{"compound": "Ca2ScGaSe5", "space_group": "Cmc2_1", "method": "r2SCAN meta-GGA", "hole mass (along c) [m_e]": 0.74, "hole mass (along a) [m_e]": 1.1, "hole mass (along b) [m_e]": 1.1}
{"compound": "NaMoO2(PO4)", "space_group": "P21/c", "method": "r2SCAN meta-GGA", "hole mass (along a) [m_e]": 5.0, "hole mass (along b) [m_e]": 17, "hole mass (normal to the ab plane) [m_e]": 35}